Crystal	Case	Theory	Remark	Result
initial intermediate in aqueous-phase Ge–Si bond breaking by NH₂O⁻ in the GeH(OH)₂–SiH₃ cluster model of SiGe	3 further explicit waters, etchant at 1 mol/L, associative path; at this point: adduct	ωB97M-V/SMD//B3LYP-D4	-	WBI of the Ge–Si bond to the leaving group 0.92; charge of the central Ge in Knizia's intrinsic atomic orbital scheme 1.01 e; IAO atomic charge on the departing Si atom 0.36 e
pristine CoSi₂(111) terminated by a complete Si–Co–Si triple layer	Al atom (bonded to C and 2 Cl, and to Co of the surface) of intact adsorbed AlMeCl2, θ = 0.91 nm⁻²	RPBE ΔSCF on r2SCAN+rVV10 geometries	its lab check passed, but had no case like this; its calibration, in a metal, may not carry over; at best metastable, as a reacted form is lower	Al 2p3/2 binding energy (referenced to the Fermi level, calibrated to one measured line) 73.48 eV